DFT results

With r²SCAN+rVV10, we obtain for the reaction P-O + NH3 → P-NH2 + H-O of one molecule with one P-O bond in borophosphosilicate glass with three B and two P to 14 Si (modelled as Si28B6P4O75) (at one 1.58 Å bond picked for a low transition state and for a low product, with the attacked P bonded to 4 O, and the leaving O to 1 P and 1 Si at an angle of 122° to the bond, in the product) (remark: the glass is a bond-switching model; other bonds change too) an attacked-P Bader charge of 3.75 e, a Bader charge of the leaving oxygen of -1.45 e, a q$_{Bader}$(N of the molecule) of -1.66 e and a Bader charge q(H) of the transferred atom of 0.64 e. With r²SCAN+rVV10, we obtain for the reaction P-O + H2 → P-H + H-O of one molecule with one P-O bond in PSG with a cation fraction P/(P + Si) of 1/9 (model Si$_{32}$P$_4$O$_{74}$) (at one 1.58 Å bond picked for a low transition state, with the attacked P bonded to 4 O, and the leaving O to 1 P and 1 Si at an angle of 143° to the bond, before the molecule comes) (remark: the glass is a bond-switching model) an attacked-P Bader charge of 3.77 e and a Bader charge of the leaving oxygen of -1.61 e.